First-principles data

Formula, Case, Method, Total energy per atom referenced to zero strain [meV per atom], Longitudinal stress in uniaxial tension (+) or compression (−) [GPa]
willemite-II N4Si3, "ε_[001] = -1.5%, uniaxial", MACE-MPA-0 (machine-learned potential), 1.714, -3.711